Computed values

GGA-PBE gives AlBMn6Sb (#174) (spins ferromagnetic) a lattice parameter a of 6.590 Å, a c-axis lattice parameter of 3.018 Å, a crystallographic density Dx of 7.157 g/cm^3 and a mean NN distance of 2.297 Å.
GGA-PBE gives GdLaO2S (#156) (-3% uniaxial strain along [11-20]) a lattice parameter a of 3.974 Å, a c-axis lattice parameter of 6.874 Å, a crystallographic density Dx of 6.498 g/cm^3, a mean NN distance of 2.455 Å, a shortest La nearest-neighbour distance of 2.367 Å and a longest La bond length in the first coordination shell of 2.447 Å.